DFT-PBEsol gives a thin (001)-oriented layer of Ag2Mg (~10 Å slab cut parallel to {0001} of the hexagonal parent structure, with Al occupying the outermost Ag sites) an average DOS within approximately ±0.2 eV of the Fermi level of 0.294 states/eV per atom.